Computed values

According to r2SCAN+rVV10, LiSnAs (space group R-3m) has an E_form of -0.44 eV per atom. At the DFT (r2SCAN) level, ScNiBi2 (space group P4/nmm) shows an E_form of -0.34 eV per atom. According to MS1, Sc4ZrSe (space group C2/c) (remark: doubtful: it includes the strain energy of another functional's geometry) has an E_form of -0.43 eV per atom. According to DFT (LDA), ilmenite-type magnesium metagermanate (space group R-3) (remark: doubtful: it includes the strain energy of another functional's geometry) has an E_form of -2.40 eV per atom. Experimentally, MgGeO3 (phase not stated) has a formation enthalpy of -1208.3 kJ/mol, or -2.5046 eV/atom (298 K). According to rev-vdW-DF2, CrFeSe2F2 (space group Pm) has an E_form of -1.10 eV per atom. At the rMS-RPBEl level, cytosine monohydrate (C4H7N3O2) (remark: doubtful: it includes the strain energy of another functional's geometry) shows an E_form of -0.14 eV per atom. At the MACE-MPA-0 (machine-learned potential) level, Ag2ZnSnS2Te2 (space group Ama2) shows an E_form of -0.24 eV per atom. At the DFT (r2SCAN) level, TaMoCo5Cu (space group P4/mmm) shows an E_form of 0.09 eV per atom. According to r2SCAN+rVV10, CrSb3Se6S2 (space group C2/m) has an E_form of -0.37 eV per atom. According to DFT (LDA), KF5 (space group I41/amd) (remark: doubtful: it includes the strain energy of another functional's geometry) has an E_form of -1.08 eV per atom. According to hybrid DFT (HSE06), Cd2SeTe (space group P4/nmm) (remark: doubtful: it includes the strain energy of another functional's geometry) has an E_form of -0.46 eV per atom. According to rSCAN, HfVSb (space group I4/mmm) has an E_form of -0.41 eV per atom. At the DFT (PBEsol) level, monoclinic CoGe (space group C2/m) shows an E_form of -0.29 eV per atom. According to DFT (PBEsol), NiCr2S4 (space group Fd-3m) (remark: doubtful) has an E_form of -0.68 eV per atom. According to DFT (PBEsol), Cs3RbOBr2 (space group Immm) has an E_form of -1.53 eV per atom. At the AM05 level, PbAt2 (space group R-3m) (remark: doubtful: it includes the strain energy of another functional's geometry) shows an E_form of -0.72 eV per atom. According to DFT (PBEsol), BiSbSe3 (space group P21/m) has an E_form of -0.28 eV per atom. At the DFT (PBEsol) level, FeCo2Pt5 (space group Cm) shows an E_form of -0.10 eV per atom. At the PET-OMat-S (machine-learned potential) level, ZrTl2 (space group I41/amd) shows an E_form of 0.00 eV per atom. At the DFT (r2SCAN) level, VAu (space group P21/m) shows an E_form of -0.02 eV per atom. According to LAK, Pb3Ge2Sn (space group I-4m2) (remark: doubtful: it includes the strain energy of another functional's geometry) has an E_form of 0.17 eV per atom. According to PET-OMat-S (machine-learned potential), Sr3NbFe2S9 (space group P-3m1) has an E_form of -0.97 eV per atom. According to DFT (PBEsol), Ba2Y2Si2O (space group I4/mmm) has an E_form of -1.33 eV per atom. At the RPA@PBEsol level, MnRhTe (space group F-43m) (remark: doubtful: it includes the strain energy of another functional's geometry) shows an E_form of -0.36 eV per atom.